Computed values

When Ba8RhAu4 in No. 166 is calculated with r2SCAN, the formation energy is -0.53 eV/atom.
When Sc2WFe3 in No. 194 is calculated with r2SCAN, the reflectance (450 nm) is 48 %, the reflectance (550 nm) is 52 %, the reflectance (633 nm) is 56 % and the reflectance (650 nm) is 57 %.
When Ce3CuSnS7 in No. 173 is calculated with r2SCAN, the other spins edge below the valence band top is 0.95 eV and the other spins edge above the conduction band bottom is 0.26 eV.
We ran HSE06 on Sr7Zr(BO3)6 in R-3 and found that its calculated band gap is 5.86 eV.
We ran r2SCAN on Ca4ScTa3N8 in No. 166 and found that its mean Bader charge (Ca) is 1.38 e, its mean Bader charge (Sc) is 1.87 e, its mean Bader charge (Ta) is 2.41 e and its mean Bader charge (N) is -1.83 e.
When ordered Zr0.5Ti0.5Ga in No. 123 is calculated with r2SCAN, the resistivity times mean free path along worst axis is 17.0 ×10⁻¹⁶ Ω m².
We ran r2SCAN on SrZrP2 in No. 166 and found that its states at the Fermi level per eV per atom of its element (Sr 4d) is 0.075, its states at the Fermi level per eV per atom of its element (Zr 4d) is 0.13 and its states at the Fermi level per eV per atom of its element (P 3p) is 0.088.
When Ca6AuN3 in No. 11 is calculated with r2SCAN, the electrons per atom (filled shells, Au 5d) is 9.9, the band centre from the Fermi level (filled shells, Au 5d) is -4.40 eV, the electrons per atom (filled shells, N 2p) is 4.9 and the band centre from the Fermi level (filled shells, N 2p) is -2.28 eV.
When Ra2PoSe2 in No. 139 is calculated with r²SCAN+rVV10 shifted to the HSE06 gap, the calculated onset above band gap is 0.73 eV, the onset of direct absorption at 10 per μm is 2.83 eV, the direct absorption at 589 nm is 0.00 per μm and the efficiency of an ideal solar cell 0.5 μm thick by direct absorption is 8.6 %.
We ran r²SCAN+rVV10 on hydrodresserite (BaAl2(CO3)2(OH)4·3H2O) and found that its elastic constant (C44) is 21.8 GPa, its elastic constant (C55) is 40.2 GPa, its elastic constant (C66) is 14.6 GPa, its elastic constant (C14) is -3.1 GPa, its elastic constant (C15) is -4.7 GPa and its elastic constant (C16) is -5.4 GPa.
When Ba3O2Br2 in No. 12 is calculated with r²SCAN+rVV10, the formation energy is -2.74 eV/atom.
When KLi6WO6 in No. 166 is calculated with r²SCAN+U, the electron density of states mass is 14 m_e, the effective density of conduction states at 300 K is 1.3e+21 per cm³, the distance to the next conduction band of its spin is 0.00 eV, the distance to the conduction bottom of the other spin is 0.43 eV, the hole mass is 15 m_e and the hole density of states mass is 16 m_e.
When Na2HF in No. 166 is calculated with r²SCAN shifted to the HSE06 gap, the refractive index at long wavelengths is 1.48, the electronic permittivity is 2.20, the refractive index at 589 nm is 1.51, the birefringence at long wavelengths is 0.030, the birefringence at 589 nm is 0.036 and the Abbe number is 30.
We ran r2SCAN on Sc6MoO12 in No. 148 and found that its electron mass (in the ab plane) is 19 m_e and its electron mass (along c) is 3.1 m_e.
We ran r2SCAN on Pt2TiSi in No. 63 and found that its resistivity times mean free path along worst axis is 27.7 ×10⁻¹⁶ Ω m².
We ran r²SCAN+rVV10 on InGaSe3 in No. 12 and found that its electron mass (at 9° from [101]) is 0.23 m_e and its electron mass (across that direction) is 0.14 m_e.